DFT results

PBEsol (partly with r²SCAN force constants) + T-matrix and Boltzmann transport run on 3C-SiC [F-43m], Bi on C's site, charge +1, no free-carrier scattering, 1e20 defects/cm³ (remark: the same calculation in r2SCAN missed its lab check on dopants that give free carriers; the defect's scattering is probably a little low) finished: mean phonon-defect scattering rate from the force-constant change alone (2 THz) = 0.12 ns⁻¹, mean phonon-defect scattering rate from the force-constant change alone (3 THz) = 0.70 ns⁻¹, mean phonon-defect scattering rate from the force-constant change alone (4 THz) = 3.0 ns⁻¹, mean phonon-defect scattering rate from the force-constant change alone (6 THz) = 51 ns⁻¹, mean phonon-defect scattering rate from the force-constant change alone (8 THz) = 180 ns⁻¹, mean phonon-defect scattering rate from the force-constant change alone (12 THz) = 93 ns⁻¹